Calculated properties

monoclinic La4AsTe2Se (space group P2/m) / r2SCAN+rVV10 / formation energy: -1.99 eV/atom
monoclinic Zr2TiNi3PdAs4 (space group Pm) / r2SCAN meta-GGA / resistivity times mean free path along worst axis: 143 ×10⁻¹⁶ Ω m²
monoclinic AgGeSiP3 (space group Cm) / r2SCAN meta-GGA / elastic constant (C11): 172 GPa / elastic constant (C12): 40.7 GPa / elastic constant (C13): 55.0 GPa / elastic constant (C22): 145 GPa / elastic constant (C23): 58.7 GPa / elastic constant (C33): 149 GPa
tetragonal Sc2Cu2In (space group P4/mbm) / r2SCAN meta-GGA / colour CIELAB (L*): 76 / colour CIELAB (a*): 0.00 / colour CIELAB (b*): -3 / colour CIELAB (C*): 3
CsRh5Se8 (space group C2/m) / r2SCAN meta-GGA / nearest neighbours (Rh–Se): 2.44 Å / nearest neighbours (Cs–Se): 3.57 Å
rhombohedral Ni3InSnSe2 (space group R-3m) / r2SCAN meta-GGA / field gradient Vzz (Ni): 2.22 ×10²¹ V/m² / field gradient's asymmetry (Ni): 0.47 / quadrupole coupling size (Ni): 8.71 MHz / highest NQR line (Ni): 4.51 MHz / field gradient Vzz (In): -21.0 ×10²¹ V/m² / field gradient's asymmetry (In): 0.00
orthorhombic ZrGeTeSe3 (space group Cmc2_1) / r2SCAN+rVV10 / hole mass (along c): 0.40 m_e / hole mass (along a): 0.70 m_e / hole mass (along b): 0.93 m_e
tetragonal Ca2Ni3RhGe4 (space group P-4m2) / r2SCAN meta-GGA / electrons per atom (filled shells, Ge 4p): 3.2 / band centre from the Fermi level (filled shells, Ge 4p): -3.43 eV
hexagonal Pu3Cl3F5 (space group P-62m) / HSE06 hybrid DFT / calculated band gap: 0.00 eV
SrCaSnN (space group Cmcm) / r2SCAN meta-GGA / colour CIELAB (L*): 71 / colour CIELAB (a*): 3 / colour CIELAB (b*): 5 / colour CIELAB (C*): 6
triclinic La5MnOs3O16 (space group P-1) / r2SCAN+U / electrons per atom (filled shells, Os 5d): 5.3 / band centre from the valence band top (filled shells, Os 5d): -4.74 eV / electrons per atom (filled shells, O 2p): 4.8 / band centre from the valence band top (filled shells, O 2p): -3.66 eV
LaYCu3 (space group Cmcm) / r2SCAN meta-GGA / shear modulus: 14.6 GPa / Young's modulus: 41.0 GPa / Poisson ratio: 0.40 / density: 6.60 g/cm³ / hydrostatic bulk modulus: 69.4 GPa / universal anisotropy index: 0.75